1. SnLa3O3 [P-1], As_O (site 3 of 3), site fraction 1/12: GGA-PBEsol electronic DOS in a window of about ±0.4 eV centered on the Fermi energy 0.227 states/eV per atom